When a substitutional boron impurity at the oxygen site in c-In2O3 (q = +5, B displaced from the lattice site on relaxation, similar to a vacancy–interstitial complex) is calculated with r²SCAN, the d(B–In) for the 2 closest In neighboring B or its starting site is 2.71 angstrom, the B–In bond-stretching force constant k (2 closest In among the neighbours of B and of its original site) is 4.8 eV/Å², the d(B–In) for the 3rd closest In neighboring B or its starting site is 2.74 angstrom, the B–In bond-stretching force constant (3rd closest In atom among the neighbours of B and of its original site) is 4.5 eV/Å², the B–In distance (4th nearest In among the neighbors of B and of its original site) is 4.86 angstrom and the stretching constant k(B–In) for the 4th nearest In among atoms neighboring B or its starting site is 0.2 eV/Å².